Computed values

Crystal & Symmetry & Case & Method & Theoretical lowest direct band-gap energy E_dir [eV] \\
\hline
YGe2NbO6 & Amm2 & (010) facet, film 9.3 angstroms in thickness & hybrid DFT (HSE06) & 3.993 \\
GaAlPAs & P3m1 & (11-20) surface, 3.9 Å film & GW (G0W0@r²SCAN) & 3.760 \\
Fr2AgAuCl6 & I4/mmm & (100) facet, film 10.9 angstroms in thickness & HISS & 2.713 \\
AlNbO4 & P2/c & (001) surface, 7.3 Å film & DFT-PBEsol & 2.674 \\